DFT results

At the r²SCAN level, Ti₄Nb₅Cu (space group #166) shows a crystal density of 7.08 g/cc, a formation energy with respect to competing phases of 88 meV/atom, a cohesive energy of the solid of 5.43 eV/atom and a density of states at the Fermi level of 1.12 per eV per atom.

According to r²SCAN, CsYCd3Te5 (space group R3m) has a crystal density of 5.33 g/cc and a cohesive energy of the solid of 2.93 eV/atom.

At the r²SCAN+rVV10 level, K₂AgAs (space group #63) shows a crystal density of 3.74 g/cc, a formation energy with respect to competing phases of -40 meV/atom and a cohesive energy of the solid of 2.51 eV/atom.

At the r²SCAN+U level, KFeF₃ (space group #65) shows a crystal density of 3.61 g/cc and a formation energy with respect to competing phases of -21 meV/atom.

According to r²SCAN+U, NiNbF6 (space group P-1) has a crystal density of 4.15 g/cc and a formation energy with respect to competing phases of 47 meV/atom.

At the r²SCAN+U+rVV10 level, Cr₂TaO₆ (space group #12) shows a crystal density of 6.81 g/cc and a formation energy with respect to competing phases of 14 meV/atom.

According to GGA-PBEsol, ScCoGa (space group Cmcm) has a crystal density of 6.62 g/cc and a density of states at the Fermi level of 0.85 per eV per atom.

According to r²SCAN, Cr₅ReSi₂ (space group #115) has a crystal density of 8.62 g/cc, a formation energy with respect to competing phases of -1 meV/atom, a cohesive energy of the solid of 4.46 eV/atom and a density of states at the Fermi level of 0.59 per eV per atom.

At the r²SCAN level, KZnBi (space group #194) shows a crystal density of 5.16 g/cc, a formation energy with respect to competing phases of -38 meV/atom and a density of states at the Fermi level of 0.018 per eV per atom.

At the HSEsol level, K₂PdCl₅ (space group #123) shows a crystal density of 2.67 g/cc.

At the r²SCAN+rVV10 level, La₂NBr₃ (space group #72) shows a crystal density of 5.42 g/cc and a cohesive energy of the solid of 5.18 eV/atom.

At the rev-vdW-DF2 level, CdInO₂Cl (space group #164) shows a crystal density of 5.59 g/cc and a formation energy with respect to competing phases of 119 meV/atom.

At the GGA-PBE level, Tb₄N₂Se₃ (space group #12) shows a crystal density of 7.08 g/cc and a formation energy with respect to competing phases of -15 meV/atom.

At the r²SCAN level, Cu₃ZnSb₂ (space group #115) shows a crystal density of 8.19 g/cc, a formation energy with respect to competing phases of 130 meV/atom, a cohesive energy of the solid of 2.96 eV/atom and a density of states at the Fermi level of 0.28 per eV per atom.

According to r²SCAN+rVV10, BaPtSb (space group P63/mmc) has a crystal density of 8.56 g/cc, a formation energy with respect to competing phases of 7 meV/atom, a cohesive energy of the solid of 4.78 eV/atom and a density of states at the Fermi level of 0.90 per eV per atom.

According to r²SCAN+U, Ca₄VO₅ (space group #166) has a crystal density of 3.76 g/cc and a formation energy with respect to competing phases of 18 meV/atom.

According to r²SCAN, CsLi2Sb (space group Fm-3m) has a crystal density of 3.92 g/cc and a cohesive energy of the solid of 2.04 eV/atom.

According to r²SCAN, Mn2CoCuSb2 (space group P4/nmm) has a crystal density of 7.59 g/cc, a formation energy with respect to competing phases of 45 meV/atom, a cohesive energy of the solid of 3.49 eV/atom and a density of states at the Fermi level of 0.26 per eV per atom.

According to r²SCAN, RbNaIn2Te4 (space group Pc) has a crystal density of 5.01 g/cc and a cohesive energy of the solid of 2.77 eV/atom.

According to r²SCAN, Be(CN)₂ (space group #215) has a crystal density of 1.34 g/cc, a formation energy with respect to competing phases of 342 meV/atom and a cohesive energy of the solid of 5.86 eV/atom.

According to r²SCAN, Fe₇Co₉ (space group #221) has a crystal density of 8.42 g/cc, a formation energy with respect to competing phases of 12 meV/atom, a cohesive energy of the solid of 4.88 eV/atom and a density of states at the Fermi level of 0.61 per eV per atom.

According to r²SCAN+U, LiNiO₂ (space group #12) has a crystal density of 4.94 g/cc, a formation energy with respect to competing phases of 37 meV/atom and a density of states at the Fermi level of 0.08 per eV per atom. In experiments on LiNiO2 (rhombohedral CsCl2I type, R-3m), the density is 4.81 g/cm³.

According to vdW-DF3-opt2, Bi₂ScGaO₆ (space group #146) has a crystal density of 8.09 g/cc and a formation energy with respect to competing phases of 18 meV/atom.

At the r²SCAN level, SrAc₂S₄ (space group #63) shows a crystal density of 5.21 g/cc, a formation energy with respect to competing phases of 99 meV/atom and a cohesive energy of the solid of 5.38 eV/atom.